Simulation summary

[PBEsol] MgCd3S3Se [P3m1], (11-20)-oriented surface, 10.4 Å thick film: electron affinity = 4.2 eV
[WC] BGe5N8 [P1], distant dopant pair (remark: doubtful: the moment doesn't fit the electron count, so bands are partly filled on this k-mesh): net spin moment of the cell = 1.499 μB, largest spin moment on one atom = 0.323 μB
[PBEsol] Ti6MoNi [I4/mmm]: theoretical band gap = 0.0 eV
[HSE06] Ca4MgIn3 [R-3m], Sn substitutional on In (14-fold site), 1 out of 12: density of states within about 0.4 eV of the Fermi level = 0.366 states/eV per atom
[r²SCAN+SOC] Hg2Zn2S3Te [Pm], Br substitutional on S (site 3 of 6), 1 out of 12 (remark: doubtful: it includes the strain energy of another functional's geometry): substitution energy = 0.5 eV
[r²SCAN+SOC] Sc5ZrP6 [C2/m], neutral antisite Zr on the Sc sublattice (site 2 of 3), 36-atom cell, chemical potentials of the pure elements (remark: doubtful: it includes the strain energy of another functional's geometry): defect formation energy = 0.3 eV
[PBEsol] tetragonal GeP [I4mm], neutral Ge-on-P antisite, 32-atom cell: density of states within about 0.4 eV of the Fermi level = 0.262 states/eV per atom
[MACE-MPA-0 (machine-learned potential)] orthorhombic YFeO3 [Pnma], (100) surface, 5.5 Å film: surface energy = 1.1 J/m2
[HSE12s] Ta4Ru2NiPdSn4 [I-4]: bulk modulus = 180 GPa
[r2SCAN] AlGa3P4S12Se4 [P1]: theoretical band gap = 2.4 eV
[PBEsol+DMFT] Cr2MnZnF8 [C2/m] (remark: not the ground state): theoretical band gap = 4.2 eV
[HSE06+D3(BJ)] Hf2TaSe4Te2 [C2/m], freestanding sheet, 1L nanosheet (remark: doubtful: it includes the strain energy of another functional's geometry): energy of formation = -0.9 eV/atom
[r2SCAN] BaScIrO6 [P312]: lattice constant a = 5.339 Å, lattice constant c = 5.680 Å
[LDA+SOC] Mg6La2Ge3 [P-62m], (10-10)-oriented surface, 21.3 Å thick film (remark: doubtful: it includes the strain energy of another functional's geometry): surface energy = 1.0 J/m2
[r2SCAN] ScPd5Sb [P4/mmm], neutral antisite Sc on the Pd sublattice (10-fold site), 28-atom cell, chemical potentials of the pure elements: defect formation energy = 0.4 eV
[r2SCAN] YbPtGe [Pnma], (010) surface, 8.7 Å film (remark: doubtful): density of states within about 0.2 eV of the Fermi level = 2.744 states/eV per atom